[r2SCAN+rVV10//rev-vdW-DF2] reaction Ru(dmpd)2* + H* → Ru(dmpd)* + Hdmpd* on Ru(10-15), Hdmpd: 2,4-dimethyl-1,3-pentadiene, dmpd: 2,4-dimethylpentadienyl (remark: the same calculation in rev-vdW-DF2 missed its lab check; only an estimate, as no saddle converged): ETS − EIS, with the reactants adsorbed separately as the initial state = 1.68 eV
[r2SCAN+rVV10//rev-vdW-DF2] conversion of adsorbed RhCl(PF3)2 and adsorbed boron into adsorbed Rh(PF3)2 and adsorbed BCl on Rh(211) (remark: the same calculation in rev-vdW-DF2 missed its lab check; a bond is so stretched that an adsorbate may be little more than its pieces; the barrier may be far too high, as the path may not begin at the reactant's lowest pose; the path may not begin at the reactant's pose; the slab's lower magnetic state isn't used): ETS − EIS, with the reactants adsorbed separately as the initial state = 1.63 eV